Simulation summary

| formula | case | functional | remark | result |
|---|---|---|---|---|
| substitutional As on the Ga site near the interface of Al2O3 on cation-terminated In0.5Ga0.5As(001) | IF 1, upper cation-terminated (001) In0.5Ga0.5As face against Al2O3, depth 6.5 Å in In0.5Ga0.5As, NN: 4 As | r²SCAN | one site in one model; the same calculation in HSE06 missed its lab check | (+1/0) charge transition level above the VBM of In0.5Ga0.5As 0.17 eV |
| a Ga vacancy near the interface of pseudomorphic In0.5Ga0.5As on InP(001) | 2.3 Å into the In0.5Ga0.5As from interface 1, at a site bonded to 4 As | HISS | one site in one model; a metastable level in HSE06; the defect moves or rebonds away from this site; not converged with the cell's size; the same calculation in HSE06 missed its lab check | (-1/-2) charge transition level above the VBM of In0.5Ga0.5As 0.17 eV |